Within PET-OMat-S (machine-learned potential), Au2AgCa3PSb2 (#6) is found to have a formation energy per atom of -0.74 eV/atom.
A Sn-on-Sb substitution in Pt3SrBa2Sb3 (#155) (1/12 substitution) was studied in DFT (PBEsol), where its lattice parameter a equals 7.852 angstrom, its c lattice constant equals 14.15 angstrom, its average nearest-neighbor distance at the 3-coordinate dopant site equals 2.604 angstrom and its ΔV_atom/V_atom equals -0.068 %.
Within revTPSS, neutral interstitial O in hexagonal zinc metatitanate (supercell size: 40 atoms, reference: pure elements) (remark: doubtful: it includes the strain energy of another functional's geometry) is found to have a formation energy E_f of 1.88 eV.
A 2D form of CrSnTe3 was studied in DFT-LDA, where its magnetic moment equals 0.60 Bohr magnetons per atom.
Within PBE+D3, the AgAu6(001) surface (#12) (12.7-Å-thick slab) (remark: doubtful: the k-mesh, or the interpolation on it, may be too coarse) is found to have a density of states within about 0.2 eV of the Fermi energy of 0.293 states/eV per atom.
Within optB88-vdW, the (110) surface of HfZrN2 (P4/mmm) (6.8 Å film) is found to have a density of states within about 0.2 eV of the Fermi energy of 0.376 states/eV per atom.
Within HSE06@PBE, a 2D form of WSSe (#164) (1L) (remark: doubtful) is found to have a CBM depth below vacuum of 3.66 eV.
A neutral interstitial O atom in Al5Ga3As8 (#156) (supercell size: 48 atoms, reference: pure elements) was studied in DFT (PBE), where its formation energy E_f equals -1.54 eV.
W3ZrHf2N6 (#143) was studied in r2SCAN meta-GGA, where its formation energy per atom equals -1.18 eV/atom.
Within DFT-LDA, Sn5Na (#113) (remark: doubtful) is found to have a density of states within about 0.4 eV of the Fermi energy of 0.250 states/eV per atom.
Within rSCAN, an Au-on-Pd substitution in pyrite palladium diselenide (1/8 substitution) is found to have a density of states within about 0.4 eV of the Fermi energy of 0.543 states/eV per atom.
Al2InAs3 (#156) was studied in DFT (PBEsol), where its lattice parameter a equals 4.111 angstrom, its c lattice constant equals 10.08 angstrom, its mass density equals 4.428 g/cm^3, its mean nearest-neighbor separation equals 2.482 angstrom and its minimum distance between any two atoms equals 2.445 angstrom.
Within WC, a sheet of Fe8S4Te3Se (remark: doubtful: the cell and its end members may not have kept one structure) is found to have an alloy formation energy referenced to the corresponding Fe2SSe and Fe2STe sheets of -0.29 meV/atom.
A neutral missing Ga atom (site 4 of 4) in Ga4In2N3As3 (#156) (simulation box of 36 atoms) was studied in DFT (PBE), where its average displacement of first-nearest-neighbor atoms away from the defect site equals 0.752 angstrom and its max. displacement of host atoms equals 0.759 angstrom.
Within DFT (PBEsol), a Bi-on-Si substitution in strontium disilicide (SrSi2) (#212) (1/16 substitution) is found to have a lattice parameter a of 6.584 angstrom, an average nearest-neighbor distance at the 3-coordinate dopant site of 2.752 angstrom and a ΔV_atom/V_atom of 4.426 %.
Within DFT (PBE), Li3NbTe2S2 (Cmm2) is found to have a GH of 5.87 GPa, an isotropic Young's modulus in the Voigt–Reuss–Hill (VRH) scheme of 14.75 GPa, a maximum zone-centre vibrational frequency of the computational cell of 455.3 cm⁻¹, an enthalpy of mixing ΔH_mix from the P-43m end members Li3NbS4 and Li3NbTe4 of -9.916 meV/atom, a ν (Hill average) of 0.257 and a polycrystalline longitudinal sound velocity of 2.527 km/s.